Ti4WCN4 (P3m1) | PET-OMat-S (machine-learned potential) | elastic constant C44 92.01 GPa | νH 0.262 | aggregate compressional wave velocity VP 7.994 km s⁻¹ | speed of sound (shear waves, polycrystal) 4.539 km s⁻¹ | Debye temperature from elastic constants 695.3 K
tantalum tetratelluride (TaTe4) (P4/mcc) | DFT-PBEsol | elastic constant C44 7.15 GPa
MgGeO3 (R32) | MACE-MPA-0+D3(BJ) (machine-learned potential) | elastic constant C44 98.02 GPa | νH 0.261 | aggregate compressional wave velocity VP 7.872 km s⁻¹ | speed of sound (shear waves, polycrystal) 4.480 km s⁻¹ | Debye temperature from elastic constants 692.8 K; vs lab value: MgGeO3 (ilmenite structure, R-3): longitudinal speed of sound = 7.97 km/s (polycrystal), transverse speed of sound = 4.21 km/s (polycrystal)
ScAl3O6 (R3) | MACE-MPA-0 (machine-learned potential) | elastic constant C44 106.0 GPa | νH 0.268 | aggregate compressional wave velocity VP 9.529 km s⁻¹ | speed of sound (shear waves, polycrystal) 5.368 km s⁻¹ | Debye temperature from elastic constants 841.2 K
Cd3MgSe3Te (P3m1) | PET-OMAD-S (machine-learned potential) | elastic constant C44 11.58 GPa | νH 0.366 | aggregate compressional wave velocity VP 3.543 km s⁻¹ | speed of sound (shear waves, polycrystal) 1.631 km s⁻¹ | Debye temperature from elastic constants 177.5 K
B2NP (R3m) | PET-OMAD-S (machine-learned potential) | elastic constant C44 177.7 GPa
Zn2NI (P3m1) | PET-OMAD-S+D3(BJ) (machine-learned potential) | elastic constant C44 0.41 GPa | νH 0.387
SnC9Si6 (P3m1) | PET-MAD-S 1.6 (machine-learned potential) | elastic constant C44 12.32 GPa
lutetium scandate (LuScO3) (P3m1) | LAK (remark: doubtful: the cell is unstable against strain in DFT) | elastic constant C44 88.95 GPa | νH 0.351 | aggregate compressional wave velocity VP 5.838 km s⁻¹ | speed of sound (shear waves, polycrystal) 2.800 km s⁻¹ | Debye temperature from elastic constants 406.2 K
WReO6 (P4/mmm) | PET-OMAD-S (machine-learned potential) | elastic constant C44 66.98 GPa
Ga4AlSbAs4 (R3m) | GFN1-xTB (tight binding) | elastic constant C44 22.59 GPa | νH 0.308 | empirical Vickers hardness estimate 3.794 GPa | aggregate compressional wave velocity VP 4.288 km s⁻¹ | speed of sound (shear waves, polycrystal) 2.260 km s⁻¹ | Debye temperature from elastic constants 258.8 K
LaLuAl2O6 (P4/mmm) | SevenNet-l3i5+D3(BJ) (machine-learned potential) | elastic constant C44 132.6 GPa | νH 0.264 | aggregate compressional wave velocity VP 6.948 km s⁻¹ | speed of sound (shear waves, polycrystal) 3.936 km s⁻¹ | Debye temperature from elastic constants 598.8 K
BaGaBO3F2 (P-62c), lattice fixed to that of BaAlBO3F2 | SevenNet-0 (machine-learned potential) | elastic constant C44 33.97 GPa
Al4In7GaN12 (P3m1) | PET-OMat-S (machine-learned potential) | elastic constant C44 59.17 GPa | νH 0.285 | empirical Vickers hardness estimate 10.60 GPa | aggregate compressional wave velocity VP 6.370 km s⁻¹ | speed of sound (shear waves, polycrystal) 3.491 km s⁻¹ | Debye temperature from elastic constants 483.0 K
Hg2SnS3 (P-3m1) | PET-OMat-S (machine-learned potential) | elastic constant C44 9.48 GPa | νH 0.403 | aggregate compressional wave velocity VP 3.186 km s⁻¹ | speed of sound (shear waves, polycrystal) 1.282 km s⁻¹ | Debye temperature from elastic constants 153.0 K
La3RuAl2O9 (P4/mmm) | MACE-MPA-0 (machine-learned potential) | elastic constant C44 65.29 GPa | νH 0.319 | aggregate compressional wave velocity VP 6.805 km s⁻¹ | speed of sound (shear waves, polycrystal) 3.507 km s⁻¹ | Debye temperature from elastic constants 516.3 K